## Cr1 Ir5 Zn3 [#44]
r2SCAN results
mean distance from Zn to its 12 nearest neighbours: 2.699 Å